{"compound": "C6H5Cl2N", "space_group": "P2_1/c", "method": "r²SCAN+rVV10", "ΔEf [eV/atom]": -0.1}
{"compound": "AuMg2SrGe", "space_group": "I4mm", "method": "r²SCAN", "ΔEf [eV/atom]": -0.6}
{"compound": "RhFeCoSe4", "space_group": "P4_122", "method": "r²SCAN", "ΔEf [eV/atom]": -0.4}
{"compound": "Ca3Zn2In2", "space_group": "Cmmm", "method": "r²SCAN", "ΔEf [eV/atom]": -0.4}
{"compound": "PdCoHf2", "space_group": "C2/m", "method": "r²SCAN", "ΔEf [eV/atom]": -0.5}
{"compound": "CoU2S5", "space_group": "C2/c", "method": "r²SCAN", "ΔEf [eV/atom]": -1.5}
{"compound": "RuMoNb2", "space_group": "P4/mmm", "method": "r²SCAN", "ΔEf [eV/atom]": -0.3}
{"compound": "OsPaCsO6", "space_group": "Imma", "method": "r²SCAN", "ΔEf [eV/atom]": -2.3}